Computed values

We ran PBE on the (110) face of chalcopyrite zinc tin antimonide (6.8 Å film) and found that its average nearest-neighbor distance ⟨d_NN⟩ is 2.719 Å, its slab thickness between the outermost nuclei is 5.049 Å and its min. internuclear distance is 2.662 Å.
We ran PBE on the (110) surface of NbP (space group I41md) (8.2 Å film) and found that its CBM depth below vacuum is 3.91 eV.
We ran PBE on neutral V_Pt in platinum silicide (Pt2Si3) (space group P63/mmc, #194) (40-atom cell, Pt-rich) (remark: doubtful) and found that its ΔE_f is 2.46 eV.
We ran r2SCAN on the (11-20) face of indium gallium aluminum arsenide (InGa2Al2As5) (space group R3m, #160) (6.2 Å film) and found that its ionisation energy is 5.38 eV.
We ran PBE on the (100) face of ordered Sn0.5Ge0.5O2 (space group Cmmm, #65) (9.7 Å film) and found that its CBM depth below vacuum is 7.48 eV.
When a (11-20)-oriented slab of aluminum (Al) (about 10 Å thick, with Sc for the outermost Al) is calculated with PBE, the average nearest-neighbor distance ⟨d_NN⟩ is 2.782 Å, the distance between the outermost atomic planes is 8.798 Å and the distance from a substituted site to the nearest host atom in the film is 2.791 Å.
As measured, Hf0.5Ti0.5O2 (orthorhombic, Pbcn) has an optical gap of 3.42 eV (nanostructure, nanocrystalline sputtered film, allowed indirect transition, optical transmission). We ran PBE+U on the (100) face of ordered Hf0.5Ti0.5O2 (space group C2/m, #12) (18.3 Å film) and found that its calculated band-gap energy is 2.41 eV.
We ran LDA on BaPbN2C2S2Cl2 (space group Pm) (remark: doubtful) and found that its reciprocal of the direction-averaged inverse hole effective mass is 0.950 m_e.
When the (110) surface of Fe2CoAu (space group Pmmm) (8.5 Å film) is calculated with PBEsol, the N(E) within ~0.2 eV of E_F is 0.967 states/eV per atom, the spin polarization ratio near the Fermi energy is -67.78 % and the maximum local spin moment is 2.738 μB.
In experiments on undoped SrTiO3 (perovskite, Pm-3m), the band gap is 3.26 eV. We ran HSE06 on Fe substituting for Ti in SrTiO3 (space group P4mm) (under -0.8% of biaxial strain in the (001) plane, 12.5% Fe) (remark: doubtful) and found that its calculated largest energy gap near the Fermi level is 1.354 eV.
We ran PBEsol on Ba6N2BiAs (space group Fm-3m, #225) and found that its cell volume per atom is 31.7 Å³/atom.
When the (111) face of Ta-Ag compound TaAg3 (space group Pm-3m, #221) (4.8 Å film) is calculated with WC (remark: doubtful: it includes the strain energy of another functional's geometry), the surface formation energy is 1.09 J/m2.